First-principles data

With GGA-PBEsol, we obtain for Ni1 Pt1 Si2 (space group Pmn2$_{1}$, no. 31) a formation energy from the elements of -0.65 eV atom⁻¹.

Calculations on monoclinic HfO$_{2}$ with GGA-PBEsol yield a formation energy from the elements of -3.57 eV atom⁻¹. When HfO2 (P21/c) is measured, the formation enthalpy is -1140 kJ/mol (monoclinic, 298 K).

With r²SCAN, we obtain for an ultrathin sheet of ordered PdTe$_{0.5}$Se$_{1.5}$ (space group P2$_{1}$, no. 4) (1 layer thick) (remark: doubtful: it includes the strain energy of another functional's geometry) a formation energy from the elements of -0.25 eV atom⁻¹.

With PET-MAD-S 1.6 (machine-learned potential), we obtain for Pb4Te3Se (space group Pm-3m) a formation energy from the elements of -0.54 eV atom⁻¹.

With SevenNet-0 (machine-learned potential), we obtain for a sheet of PdPtBr2Cl2 (remark: doubtful: it relaxed to a cell whose proportions differ from the given one's by over 8%) a formation energy from the elements of -0.43 eV atom⁻¹.

With TPSS, we obtain for GeSi13 (space group R3m) (remark: doubtful: it includes the strain energy of another functional's geometry) a formation energy from the elements of 0.00 eV atom⁻¹.

With GGA-PBE, we obtain for Fe2Co3Al (space group P4/mmm) a formation energy from the elements of -0.24 eV atom⁻¹.

Calculations on Ba2 Ge1 S2 Se2 (space group P2$_{1}$/m, no. 11) with MACE-MPA-0 (machine-learned potential) yield a formation energy from the elements of -1.40 eV atom⁻¹.

Calculations on Al8 Ga1 In1 P10 (space group Pm, no. 6) with GGA-PBE yield a formation energy from the elements of -0.56 eV atom⁻¹.

Calculations on Cd2 Mg1 O4 Zn1 (space group Pmmm, no. 47) with r²SCAN yield a formation energy from the elements of -1.62 eV atom⁻¹.

Calculations on Ta2NbN3 (space group P-62c) with GGA-PBE yield a formation energy from the elements of -1.19 eV atom⁻¹.

With GGA-PBEsol, we obtain for Ni1 Si4 Ti3 (space group Pmc2$_{1}$, no. 26) (remark: doubtful: it includes the strain energy of another functional's geometry) a formation energy from the elements of -0.63 eV atom⁻¹.

With PET-OMAD-S (machine-learned potential), we obtain for Hf1 Nb1 Si8 Ti2 Zr4 (space group Pm, no. 6) a formation energy from the elements of -0.92 eV atom⁻¹.

With GGA-PBE, we obtain for cubic CsPbCl$_{3}$ (space group Pm$\bar{3}$m, no. 221) a formation energy from the elements of -1.57 eV atom⁻¹.

Calculations on Li2MnTa3O8 (space group R3m) with GGA-PBEsol yield a formation energy from the elements of -2.36 eV atom⁻¹.

With r²SCAN, we obtain for Co6 Ir1 Pt1 Rh4 (space group P1, no. 1) a formation energy from the elements of -0.02 eV atom⁻¹.

With LDA, we obtain for ZnCdIn4O8 (space group F-43m) (remark: doubtful: it includes the strain energy of another functional's geometry) a formation energy from the elements of -1.72 eV atom⁻¹.

With GGA-PBE, we obtain for MgCdZn2SeTe3 (space group Pm) a formation energy from the elements of -0.60 eV atom⁻¹.

With PET-OMat-S (machine-learned potential), we obtain for Ca1 Cr2 S4 (space group Fd$\bar{3}$m, no. 227) a formation energy from the elements of -1.02 eV atom⁻¹.

Calculations on Na1 O3 Pd2 (space group R$\bar{3}$m, no. 166) with GGA-PBEsol (remark: doubtful: it includes the strain energy of another functional's geometry) yield a formation energy from the elements of -0.78 eV atom⁻¹.

Calculations on GeSb2Se4 (space group R3m) with LDA (remark: doubtful: it includes the strain energy of another functional's geometry) yield a formation energy from the elements of -0.21 eV atom⁻¹.

Calculations on TaW2MoS8 (space group Pmm2) with PBE+D3(BJ) yield a formation energy from the elements of -1.02 eV atom⁻¹.

Calculations on Al2 As5 Ga2 In1 (space group R3m, no. 160) with GGA-PBE (remark: doubtful: it includes the strain energy of another functional's geometry) yield a formation energy from the elements of -0.35 eV atom⁻¹.

With r²SCAN, we obtain for Ge2 Sb2 Te5 (space group Cm, no. 8) (remark: doubtful: it includes the strain energy of another functional's geometry) a formation energy from the elements of -0.03 eV atom⁻¹. Experiment gives Ge2 Sb2 Te5 (layered tetradymite-like, P-3m1) a formation enthalpy of -96.16 kJ/mol, or -0.1107 eV/atom (298 K, silver-saturated, extrapolated from 455-505 K, EMF of galvanic cells).

Calculations on Cr3 Mo3 Si2 (space group R32, no. 155) with GGA-PBE yield a formation energy from the elements of -0.29 eV atom⁻¹.

Calculations on Ca2GaTaO6 (space group I4/m) with SevenNet-0 (machine-learned potential) yield a formation energy from the elements of -2.78 eV atom⁻¹.

Calculations on In1 N4 Sc1 Y2 (space group I$\bar{4}$m2, no. 119) with MACE-MPA-0 (machine-learned potential) yield a formation energy from the elements of -1.24 eV atom⁻¹.

Calculations on a sheet of HfZrS6 with r2SCAN+rVV10 (remark: doubtful: it includes the strain energy of another functional's geometry) yield a formation energy from the elements of -1.45 eV atom⁻¹.

Calculations on ordered PbS$_{0.5}$Se$_{0.5}$ (space group R$\bar{3}$m, no. 166) with GGA-PBEsol yield a formation energy from the elements of -0.62 eV atom⁻¹.

With PET-OMAD-S (machine-learned potential), we obtain for a sheet of As2Se3 a formation energy from the elements of -0.06 eV atom⁻¹.

Calculations on B8 Sc1 Y3 (space group P6/mmm, no. 191) with GGA-PBEsol yield a formation energy from the elements of -0.68 eV atom⁻¹.

Calculations on a sheet of Bi3SbTe6 (space group Cm) (1 layer) with PET-MAD-S 1.6+D3(BJ) (machine-learned potential) yield a formation energy from the elements of -0.19 eV atom⁻¹.